Task: estimate the r2SCAN result for NpNi2Si2 (I4/mmm).
Answer: number of 6d electrons per neptunium atom in filled states 2.8, normalized first moment of the occupied Np 6d projected density of states about E_F -3.22 eV, number of 5f electrons per neptunium atom in filled states 4.0, normalized first moment of the occupied Np 5f projected density of states about E_F -0.75 eV, number of 3d electrons per nickel atom in filled states 8.8 and normalized first moment of the occupied Ni 3d projected density of states about E_F -2.32 eV